DFT results

When TmTiGe (space group P4/nmm) is calculated with r2SCAN+DMFT at 600 K with a fixed double counting, paramagnetic (remark: 4f levels left out; 4f moments left out), the DMFT gap in the paramagnetic phase is 0.0 eV, the DFT+DMFT mass enhancement factor is 1.25, the largest single-axis instantaneous local moment from dynamical mean-field theory is 1.62 μB and the largest dynamically screened local magnetic moment along a single axis in the paramagnetic phase (DMFT) is 0.30 μB.

When ScIn$_{7}$ (space group Fm$\bar{3}$m) is calculated with r2SCAN meta-GGA, the calculated energy gap is 0.00 eV.

When Cs$_{3}$OCl (space group P6$_{3}$/mmc) is calculated with r2SCAN meta-GGA, the density is 4.11 g/cm^3, the energy above the lowest-energy combination of other phases is 13 meV/atom and the cohesive energy per atom is 2.82 eV/atom.

When LaBi$_{3}$S$_{6}$ (space group P2$_{1}$/m) is calculated with r2SCAN+rVV10, the bulk modulus B$_{0}$ is 53 GPa.

We ran the RPA on formation and cohesion (on r2SCAN's orbitals) on kesterite Cu$_{2}$BeSnS$_{4}$ and found that its RPA atomization energy per atom is 3.67 eV/atom.

When PdSbTe (space group P213) is calculated with DFT (PBEsol), the bulk modulus B$_{0}$ is 95 GPa.

We ran r2SCAN+rVV10 on KCuSe$_{2}$ (space group Pmmm) and found that its volume is 26.5 Å3/atom.

When SrV$_{4}$O$_{10}$ (space group P$\bar{1}$) is calculated with HSE06 hybrid DFT, the volume is 12.8 Å3/atom.